Q: What does hybrid DFT (HSE06) give for InBiS2 (R-3m) (+2.4% biaxial strain in the (0001) plane)?
A: The density of electronic states g(E) within roughly 0.2 eV on either side of the Fermi level is 0.128 states/eV per atom.